First-principles data

Crystal & Space group & Case & Functional & Remark & Mean electron effective mass [electron masses] \\
\hline
Li14P2N6O3 & P-3 & +2.4% (0001) biaxial strain, out-of-plane dimension fixed & PBEsol & - & 0.61 \\
C4Se6 & P2_1/c & at 1 GPa & SG4 & doubtful & 1.23 \\
ZnMg4S4Se & P1 & - & PBEsol & - & 0.22 \\
K2AuGaF6 & C2/m & - & HSE12s & - & 0.86 \\
C4H12Si & Pnma & at 2 GPa & LDA & - & 0.59 \\
skippenite (Bi2Se2Te) & - & +1.2% uniaxial strain parallel to [0001] & LDA & - & 0.13 \\
C2H8IN & C2/m & at 4.5 GPa & r2SCAN+D3(BJ) & - & 0.62 \\
CuYS2 & C2/m & - & PBEsol & doubtful & 0.78 \\